DFT results

Crystal, Space group, System, Functional, Remark, Result
B4AsP3, P-43m, -, MACE-MPA-0 (machine-learned potential), -, bulk modulus K 174 GPa
CuRuCaSrO6, R3, -, r2SCANh, doubtful, highest spin moment of any atom 1.848 Bohr magnetons
lanthanum palladium germanide (La2PdGe2), C2/m, -, r²SCAN, -, minimum distance between any two atoms 2.484 Å
CrVO4-type indium phosphate, -, "Ge at the In position, site fraction 1/6", r²SCAN, -, energy of substitution 3.02 eV
SrY2S3, P-3m1, "Se substituting for S (next to 6 Y), 1 in 12", HSE06, -, average DOS within approximately ±0.4 eV of the Fermi level 0.264 states/eV per atom
tantalum vanadium germanide (TaVGe), P-62m, -, r²SCAN, -, enthalpy of formation -0.43 eV atom⁻¹
MgZrSn, -, "(001) film, about 8 Å thick (on the ordered crystal's own axes), with Pb for the outermost Sn", TM, -, vacuum work function 4.10 eV
Al5As4Sb, Cm, "neutral missing Al atom (site 5 of 5), 50-atom host supercell", r²SCAN, "doubtful: the moment doesn't fit the electron count, so bands are partly filled on this k-mesh", total spin magnetic moment of the cell 0.745 Bohr magnetons; highest spin moment of any atom 0.261 Bohr magnetons
Mn6Ge2P, P-62m, "(10-10) surface, 10.9 Å film", HSEsol, -, calculated bandgap energy 0.00 eV
intermetallic Co2Ni3Cu, P-3m1, -, r2SCAN+rVV10, -, calculated bandgap energy 0.00 eV
(100)-oriented Hg2SeTe surface, P-4m2, slab thickness = 11.2 Å, HISS+SOC, -, ionization potential (IP) 5.51 eV
(11-20)-oriented TiHf2SiC4 surface, P3m1, slab thickness = 6.8 Å, r²SCAN, -, ionization potential (IP) 3.59 eV
barium hafnium zirconium oxide (Ba2Hf2ZrO8), C2/m, -, r²SCAN, -, calculated bandgap energy 4.58 eV
Sn5SSe4, I4/mmm, -, PBEsol, -, bulk modulus K 57 GPa
Sr6TeS4Se, C2/m, -, r²SCAN, doubtful, electron effective mass 0.41 m₀
Zn5Cd3S2Te6, Cm, "neutral missing S atom (next to 1 Cd and 3 Zn), 32-atom cell, chemical potentials of the pure elements", MACE-MPA-0 (machine-learned potential), -, formation energy E_f 2.52 eV
(010)-oriented beta-CdUO4 surface, -, slab thickness = 10.6 Å, HSE06, -, surface energy γ 0.35 J/m^2
Ba2AgCu, P21/m, "(010) surface, 9.3 Å film", LDA, -, calculated bandgap energy 0.00 eV
(0001)-oriented intermetallic Mg3YZn3 surface, P63/m, slab thickness = 11.4 Å, r²SCAN, -, vacuum work function 3.80 eV
alpha-copper indium diselenide, -, "Fe at the Cu position, with 25% iron", r²SCAN, -, lattice parameter along the a axis 5.827 Å; unit-cell edge length c 11.70 Å; average bond length at the dopant site (4 nearest neighbors) 2.440 Å; per-atom volume change ΔV/V_0 1.118 %
indium nickel oxide (InNiO3), R3c, "(11-20)-oriented surface, slab thickness = 5.2 Å", r²SCAN, -, CBM depth below vacuum 5.97 eV
(010)-oriented NiPd5GeSi2 surface, Amm2, slab thickness = 22.5 Å, r2SCAN+rVV10, -, surface energy γ 1.84 J/m^2
zirconium tantalum carbide (ZrTaC2), -, "(010) film, t ≈ 9 Å, outermost Ta atoms replaced with Al", PBEsol, -, average nearest-neighbor distance ⟨d_NN⟩ 2.193 Å; height difference Δz between the highest and lowest atoms 6.877 Å; nearest-neighbor distance between a substituted site and the rest of the film 2.148 Å
(100)-oriented intermetallic Nb2In5 surface, P4/mbm, slab thickness = 15.0 Å, OFR2, -, vacuum work function 4.08 eV
barium copper bismuth telluride (BaCuBiTe3), P21/m, "(010)-oriented surface, slab thickness = 4.4 Å", WC, -, ionization potential (IP) 4.27 eV
PdNiSn, P21/m, "(001) surface, 12.4 Å film", PBEsol, -, vacuum work function 4.47 eV
Ba2PdPH, P21/m, "(010) surface, 4.4 Å film", r²SCAN, -, surface energy γ 0.52 J/m^2
Li2Tl, Cmcm, -, HSEsol, -, average DOS within approximately ±0.4 eV of the Fermi level 0.250 states/eV per atom
barium magnesium telluride (BaMg2Te3), Immm, -, PET-OMat-S (machine-learned potential), -, volume per atom 33.9 Å³/atom
scandium oxybromide, -, sheet, HSE06, -, lattice parameter along the a axis 3.552 Å; unit-cell edge length b 3.949 Å; height difference Δz between the highest and lowest atoms 5.797 Å
intermetallic CrRu2Sn, R-3m, "vanadium at the Cr position, site fraction 1/8", PBEsol+DMFT, -, maximum dynamically screened moment of a d shell in the paramagnetic state 2.831 Bohr magnetons; highest instantaneous on-site magnetic moment of the d electrons 3.190 Bohr magnetons
Ga7InPSb7, Cm, -, r²SCAN, -, calculated width of the largest electronic gap close to E_F 0.384 eV; calculated energy separation between the highest filled and lowest empty states 0.384 eV